Compound & Symmetry & System & Method & Remark & Isotropic ¹¹⁹Sn hyperfine coupling constant A_iso [MHz] & Anisotropic ¹¹⁹Sn hyperfine coupling constant b (A∥ = a + 2b) [MHz] \\
\hline
rutile SnO2 & P42/mnm & Ca on Sn's site, charge +1, spin 3/2, about Cs symmetry, nucleus: Sn with 6 O at 1.98 to 2.13 Å, 2.13 Å from the atom with the most spin & r2SCAN on HSE06 geometries & the ground state is unsure; the isotropic part lacks core polarization & 47.2 & 1.35 \\